rev-vdW-DF2//r²SCAN+rVV10 run on amorphous Ta2O5 with 4.7 OH per nm², carrying the product of O-H* + Mo(C6H6)2 → O-Mo(C6H6)(C6H6·H)*, H2 adsorbed, 1.27 nm² cell (remark: not checked against measurements; one patch of a glass that a learned potential made; the slab has a lower form) finished: energy of molecular adsorption, with negative values meaning bound = -0.07 eV